First-principles data

* GaAs (110) (bare starting surface, added chlorine coverage 3.0 nm⁻²), recoil ejection of GaCl from the surface, GaCl incl. shared ligands, outward surface-normal kick, 3 Ga-As, 1 Cl-Ga surface bonds, Ga 1.91 Å below the top atom, 1.35 nm² cell, 0 K: r²SCAN pre-recoil average Bader net charge of the gallium atoms bonded to it 0.89 e